DFT results

compound, space group, case, method, "near-Fermi-level density of states (DOS, window half-width ≈ 0.2 eV) [states/eV per atom]"
(100) NbHfLaN3 surface, #11, 11.1 Å film, DFT-HSE06, 0.315
C14 Mg2Lu, P63/mmc, "(10-10) surface, 10.2 Å film", DFT-r2SCAN, 0.857